First-principles data

With SevenNet-0 (machine-learned potential), we obtain for ordered Sn0.5Si0.5O2 in Pc, monoclinic a cell volume per atom of 18.5 Å3/atom.
With DFT (r2SCAN), we obtain for Zr4Pd4In2BiSb in I-4, tetragonal a cell volume per atom of 21.8 Å3/atom.
Calculations on Pt6Al5In3Si in R3, rhombohedral with AM05 yield a cell volume per atom of 17.1 Å3/atom.
With DFT-PBEsol, we obtain for LiBa2CuP2 in P-6m2, hexagonal a cell volume per atom of 23.4 Å3/atom.